hexagonal AlB3N4 in P-6m2, hexagonal by LDA → hole eff. mass (directional harmonic avg.) 1.258 m_0
tetragonal Al5As7In2 in I-4m2, tetragonal by GGA-PBEsol → hole eff. mass (directional harmonic avg.) 0.179 m_0
tetragonal Ca4Mn2O11Sc2 in P4/mmm, tetragonal by GGA-PBE (remark: not the ground state; doubtful) → hole eff. mass (directional harmonic avg.) 2.221 m_0
orthorhombic LaN2OTa in Fmmm, orthorhombic, ε_[010] = -1%, uniaxial by GGA-PBE (remark: doubtful) → hole eff. mass (directional harmonic avg.) 3.624 m_0
rhombohedral MgO3Pb in R3c, rhombohedral by r²SCAN+rVV10 (remark: doubtful) → hole eff. mass (directional harmonic avg.) 1.841 m_0
WMoS3Se in P3m1, -1% biaxial strain in the (0001) plane by PBE+D3(BJ) → hole eff. mass (directional harmonic avg.) 0.794 m_0, energy relative to the unstrained structure 3.397 meV atom⁻¹, half-trace of the in-plane stress tensor (compression negative) -2.874 GPa
monoclinic Al3GaO6 in Cm, monoclinic, ε_[001] = -0.8%, uniaxial by GGA-PBEsol → hole eff. mass (directional harmonic avg.) 3.863 m_0, energy relative to the unstrained structure 0.578 meV atom⁻¹, axial stress under uniaxial loading (tensile positive) -2.189 GPa
trigonal Ge2SbSe5Y in P3m1, trigonal by LDA → hole eff. mass (directional harmonic avg.) 0.812 m_0
rhombohedral BiCl12Cs4Ta in R-3m, rhombohedral, ε_biax = +0.5% in the (0001) plane by r²SCAN+D3(BJ)-ATM → hole eff. mass (directional harmonic avg.) 2.740 m_0, energy relative to the unstrained structure 0.112 meV atom⁻¹, half-trace of the in-plane stress tensor (compression negative) 0.111 GPa
trigonal AuBr2ClNa2 in P3m1, trigonal by GGA-PBEsol → hole eff. mass (directional harmonic avg.) 1.129 m_0
GaAlAsSb in R3m by r²SCAN → hole eff. mass (directional harmonic avg.) 0.153 m_0
rhombohedral In2N5Y3 in R-3m, rhombohedral by r²SCAN → hole eff. mass (directional harmonic avg.) 0.613 m_0
orthorhombic AgAlSSe in I2_12_12_1, orthorhombic by LAK (remark: doubtful) → hole eff. mass (directional harmonic avg.) 1.219 m_0
monoclinic GeO6Si2 in C2, monoclinic by GGA-PBEsol (remark: doubtful) → hole eff. mass (directional harmonic avg.) 3.370 m_0
trigonal Al2Ga3InN6 in P3m1, trigonal, ε_biax = -1% in the (11-20) plane by GGA-PBEsol → hole eff. mass (directional harmonic avg.) 0.715 m_0, energy relative to the unstrained structure 2.748 meV atom⁻¹, half-trace of the in-plane stress tensor (compression negative) -3.631 GPa
KBiZr2O6 in I-42m by r²SCAN (remark: doubtful) → hole eff. mass (directional harmonic avg.) 1.571 m_0